First-principles data

Formula  Space group  Theory  DOS within ~0.4 eV of E$_{F}$ [states/eV per atom]
Al$_{12}$NbTi$_{3}$  Im$\bar{3}$m  HSE06  0.448
NbMoS$_{4}$  Pmmn  r2SCAN  0.482